Computed values

Formula & Symmetry & Method & Result \\
\hline
Au4 Cu3 Pt1 & C2/m & r²SCAN & electrons per atom (filled shells, Pt 5d) 9.2; band centre from the Fermi level (filled shells, Pt 5d) -2.57 eV; electrons per atom (filled shells, Cu 3d) 9.8; band centre from the Fermi level (filled shells, Cu 3d) -2.36 eV; electrons per atom (filled shells, Au 5d) 9.7; band centre from the Fermi level (filled shells, Au 5d) -4.68 eV \\
Ga1 Ni2 Rh1 & P4/mmm & r²SCAN & electrons per atom (filled shells, Ga 4p) 2.3; band centre from the Fermi level (filled shells, Ga 4p) -4.17 eV \\
Li2 S6 U1 V2 & C2/m & r²SCAN & electrons per atom (filled shells, U 6d) 2.7; electrons per atom (filled shells, U 5f) 2.8; band centre from the valence band top (filled shells, U 5f) -1.16 eV; electrons per atom (filled shells, V 3d) 3.7; band centre from the valence band top (filled shells, V 3d) -1.72 eV; electrons per atom (filled shells, S 3p) 4.7 \\
TlAgHgF6 & P42nm & r²SCAN & electrons per atom (filled shells, Tl 6s) 0.7; band centre from the Fermi level (filled shells, Tl 6s) -6.90 eV; electrons per atom (filled shells, Tl 6p) 0.5; band centre from the Fermi level (filled shells, Tl 6p) -4.75 eV; electrons per atom (filled shells, Ag 4d) 9.8; band centre from the Fermi level (filled shells, Ag 4d) -0.82 eV \\